Calculated properties

Task: estimate the DFT-LDA result for the (10-10) surface of Zn2Al7 (space group P-31m) (16.9 Å film).
Answer: work function 4.17 eV

Q: What does HSE06 hybrid DFT give for the (11-20) surface of La2CuSi (space group R3m) (8.4 Å film)?
A: The work function is 2.99 eV.

Q: What does r2SCAN meta-GGA give for the (010) surface of Y6N5F (space group C2/m) (15.5 Å film)?
A: The work function is 2.94 eV.

Q: What does HSEsol give for the Hf2TaIr (110) surface (space group P4/mmm) (6.9 Å film)?
A: The work function is 4.49 eV.

Q: What does DFT-LDA give for the Pt5Pd (110) surface (space group P4/mmm) (7.8 Å film)?
A: The work function is 5.85 eV.

Q: What does HSE06 hybrid DFT give for I substituting for S (next to 2 Mo and 1 V) in a sheet of MoVS4 (1 in 24) (remark: doubtful)?
A: The work function is 5.68 eV.

Task: estimate the DFT-LDA result for the NbPtCu (11-20) surface (space group P-6m2) (8.6 Å film).
Answer: work function 4.72 eV

Task: estimate the HSEsol result for the Pd2B (010) surface (space group Pnnm) (5.1 Å film).
Answer: work function 4.81 eV

Task: estimate the r²SCAN+rVV10 result for the Hf2ZrNi (110) surface (space group P4/mmm) (4.5 Å film).
Answer: work function 4.08 eV

Task: estimate the HSE06 hybrid DFT result for the BaAuNiSn2 (100) surface (space group P4/nmm) (7.0 Å film).
Answer: work function 3.51 eV

Q: What does HSE06 hybrid DFT give for the (110) surface of LiScIrSb (space group F-43m) (6.8 Å film) (remark: doubtful)?
A: The work function is 2.51 eV.

Q: What does r2SCAN meta-GGA give for the (110) surface of VPt4 (space group I4/m) (8.7 Å film)?
A: The work function is 5.04 eV.

Task: estimate the HSE03 result for the (100) surface of GdCu2Ge2 (space group I4/mmm) (8.1 Å film).
Answer: work function 4.21 eV

Task: estimate the DFT (PBEsol) result for the Mg2Au9 (001) surface (space group C2/m) (12.4 Å film).
Answer: work function 4.88 eV

Q: What does HLE17 give for a neutral sulfur-on-bromine antisite defect in a sheet of ZrSHBr (48-atom cell) (remark: doubtful)?
A: The work function is 8.34 eV.

Task: estimate the DFT (PBEsol) result for the Y4CTe2 (001) surface (space group C2/m) (7.3 Å film).
Answer: work function 2.87 eV

Task: estimate the rMS-RPBEl result for the YSc4 (110) surface (space group I4/mmm) (9.3 Å film).
Answer: work function 2.64 eV

Task: estimate the r2SCAN meta-GGA result for the Ir4Pt5 (100) surface (space group I4/mmm) (4.1 Å film).
Answer: work function 5.30 eV

Task: estimate the HSEsol result for the (001) surface of Y3Te2S2 (space group C2/m) (7.2 Å film).
Answer: work function 4.07 eV

Q: What does r2SCAN meta-GGA give for the TiMnGaC (10-10) surface (space group P63mc) (12.8 Å film) (remark: doubtful)?
A: The work function is 3.77 eV.

Q: What does DFT (PBEsol) give for the Mg2Ag3In (11-20) surface (space group P-3m1) (9.4 Å film)?
A: The work function is 4.12 eV.

Q: What does DFT-LDA give for a film, in (001) orientation, of TiRh (about 8 Å thick, with Ni for the outermost Rh)?
A: The work function is 3.68 eV.

Task: estimate the r2SCAN meta-GGA result for the SrPtCuAs2 (100) surface (space group P4/nmm) (6.5 Å film).
Answer: work function 4.10 eV

Q: What does r²SCAN+D3(BJ) give for the Y2Rh2In (010) surface (space group Immm) (8.7 Å film)?
A: The work function is 3.70 eV.

Task: estimate the HSEsol result for the Zr4C2TeSe (11-20) surface (space group P-6m2) (6.9 Å film).
Answer: work function 3.71 eV

Task: estimate the r2SCAN meta-GGA result for the Mg3Hf3Zr (0001) surface (space group P63/m) (12.3 Å film).
Answer: work function 4.08 eV

Q: What does HSE06 hybrid DFT give for the Pd8CuGe2 (001) surface (space group Immm) (17.2 Å film)?
A: The work function is 4.85 eV.

Task: estimate the r2SCAN meta-GGA result for the ordered Zr0.5Ti0.5N (001) surface (space group I41/amd) (6.6 Å film).
Answer: work function 2.37 eV

Task: estimate the HSE06+D3(BJ) result for a freestanding sheet of MoReS3Se (space group P2/m) (2 layers).
Answer: work function 4.36 eV

Q: What does HSE06 hybrid DFT give for a (11-20) film of HfAgZn (about 9 Å thick, with In for the outermost Ag) (remark: doubtful)?
A: The work function is 4.36 eV.

Task: estimate the r2SCAN meta-GGA result for the Mn6Co5Ga (010) surface (space group Cmmm) (18.1 Å film).
Answer: work function 4.35 eV

Task: estimate the DFT (PBEsol) result for the (110) surface of Hf5Te4 (space group I4/m) (15.0 Å film).
Answer: work function 3.54 eV